{"formula": "ScCoB₄", "sg": "Pbam, orthorhombic", "xc": "a learned potential, Reuss's bound at 300 K, on a structure that the potential relaxed and DFT didn't", "Reuss-averaged bulk modulus BR at room temperature (ML potential) [GPa]": 218.4}
{"formula": "Sc₂NbSn₂B₄", "sg": "P6̄m2, hexagonal", "xc": "a learned potential, Reuss's bound at 300 K, on a structure that the potential relaxed and DFT didn't", "Reuss-averaged bulk modulus BR at room temperature (ML potential) [GPa]": 128}